DFT results

When an O vacancy (charge +1; the missing O was bonded to 1 In and 2 Ga; nearest metals Ga at 1.8 Å, Ga at 2.0 Å, In at 2.5 Å, In at 3.2 Å and Ga at 3.7 Å) in amorphous InGaZnO4 generated with a cooling rate of 3 K/ps is calculated with r²SCAN (remark: not checked against measurements; a learned potential made the glass; this form is never the stable one in HSE06), the RMS field spread σ_B of the whole In, Ga and H EPR hyperfine pattern about its center of gravity is 46.1 mT, the standard deviation of the complete electron paramagnetic resonance line shape from hyperfine coupling to all indium, gallium and hydrogen nuclei but the single largest contributor is 22.3 mT and the PR_spin (fraction of cell, ≈170 atoms) is 0.051.